According to r2SCAN, triclinic Mo5V2Ti4 (space group P-1) has an elastic stiffness C45 of 7.6 GPa, an elastic stiffness C46 of -13.4 GPa and an elastic stiffness C56 of 1.5 GPa.
According to r2SCAN+rVV10, monoclinic Ta2Te3 (space group C2/m) has an elastic stiffness C46 of 3.5 GPa.
At the r2SCAN level, orthorhombic BiAg5S4 (space group Pmmn) shows an elastic stiffness C44 of 10.8 GPa, an elastic stiffness C55 of 14.7 GPa and an elastic stiffness C66 of 9.2 GPa.
According to r2SCAN, orthorhombic Sc3CSb (space group Cmmm) has an elastic stiffness C11 of 190 GPa, an elastic stiffness C12 of 37.0 GPa, an elastic stiffness C13 of 37.6 GPa, an elastic stiffness C22 of 200 GPa, an elastic stiffness C23 of 34.4 GPa and an elastic stiffness C33 of 232 GPa.
At the r2SCAN level, orthorhombic SnCa2Ge (space group Amm2) shows an elastic stiffness C11 of 94.2 GPa, an elastic stiffness C12 of 23.2 GPa, an elastic stiffness C13 of 26.6 GPa, an elastic stiffness C22 of 88.5 GPa, an elastic stiffness C23 of 22.1 GPa and an elastic stiffness C33 of 89.6 GPa.
At the r2SCAN level, orthorhombic Ir2SrSi2 (space group Fddd) shows an elastic stiffness C44 of 57.6 GPa, an elastic stiffness C55 of 77.7 GPa and an elastic stiffness C66 of 51.4 GPa.
According to r2SCAN, rhombohedral HfIn2MgO6 (space group R3) has an elastic stiffness C15 of -4.5 GPa.
At the r2SCAN level, tetragonal PtNi2Ta2 (space group P4/mbm) shows an elastic stiffness C11 of 421 GPa, an elastic stiffness C12 of 160 GPa, an elastic stiffness C13 of 199 GPa, an elastic stiffness C33 of 363 GPa, an elastic stiffness C44 of 123 GPa and an elastic stiffness C66 of 138 GPa.
At the r2SCAN+rVV10 level, monoclinic SnCdAsP (space group Cc) shows an elastic stiffness C44 of 39.0 GPa, an elastic stiffness C55 of 39.0 GPa, an elastic stiffness C66 of 18.5 GPa, an elastic stiffness C15 of -0.5 GPa, an elastic stiffness C25 of 0.9 GPa and an elastic stiffness C35 of -0.4 GPa.
At the r2SCAN+U+rVV10 level, monoclinic Fe2Cs6O5 (space group C2/m) shows an elastic stiffness C11 of 57.0 GPa, an elastic stiffness C12 of 26.8 GPa, an elastic stiffness C13 of 24.8 GPa, an elastic stiffness C22 of 56.7 GPa, an elastic stiffness C23 of 21.9 GPa and an elastic stiffness C33 of 52.1 GPa.
At the r2SCAN+rVV10 level, triclinic C4H7N8NaO3 (space group P-1) shows an elastic stiffness C44 of 21.9 GPa, an elastic stiffness C55 of 3.0 GPa, an elastic stiffness C66 of 4.2 GPa, an elastic stiffness C14 of -1.0 GPa, an elastic stiffness C15 of -1.4 GPa and an elastic stiffness C16 of 1.0 GPa.
According to r2SCAN, triclinic Cu2BaSiSeS3 (space group P1) has an elastic stiffness C11 of 75.7 GPa, an elastic stiffness C12 of 43.3 GPa, an elastic stiffness C13 of 22.3 GPa, an elastic stiffness C22 of 106 GPa, an elastic stiffness C23 of 22.1 GPa and an elastic stiffness C33 of 47.0 GPa.